Q: What does DFT (PBE) give for Hf2Zr5N7 (R-3m) (-0.75% biaxial strain in the (0001) plane)?
A: The lattice parameter a is 3.214 angstrom, the cell length c is 55.86 angstrom, the density is 9.082 g cm⁻³, the mean nearest-neighbour (NN) spacing is 2.273 angstrom, the distance from zirconium to the closest atom in its first coordination shell is 2.285 angstrom and the longest center-to-vertex distance in the Zr coordination polyhedron is 2.315 angstrom.

Task: estimate the DFT (r2SCAN) result for Mo2Ru2CP3 (P3m1) (+1.5% biaxial strain in the (0001) plane).
Answer: density of states within about 0.2 eV of the Fermi energy 0.579 states/eV per atom, total energy per atom referenced to zero strain 6.471 meV atom⁻¹ and mean in-plane normal stress in the tension-positive convention 5.279 GPa

Task: estimate the DFT (PBE) result for Ge3Sb4 (P63/m, No. 176) (remark: without LO-TO splitting).
Answer: ω_max(Γ) 205 cm⁻¹

Task: estimate the DFT (PBEsol) result for NbZr2O6 (I4/mmm, No. 139) (+2.4% biaxial strain parallel to (110)).
Answer: εzz (z normal to the (110) plane) -1.157 %

Task: estimate the PET-OMat-S (machine-learned potential) result for In2GaSb3 (Imm2) (+3.6% uniaxial strain along [100]).
Answer: lowest optical-branch frequency at the BZ center (negative for an imaginary mode) 42.01 cm⁻¹

Task: estimate the DFT (PBEsol) result for AlTaO4 (I-4m2) (remark: without LO-TO splitting).
Answer: ω_max(Γ) 732 cm⁻¹

Q: What does MACE-MPA-0 (machine-learned potential) give for K3TaNb2O9 (Cm, No. 8)?
A: The B0 is 103 GPa.

Task: estimate the DFT (LDA) result for In2AlN3 (P3m1, No. 156).
Answer: computed VBM–CBM gap 0.17 eV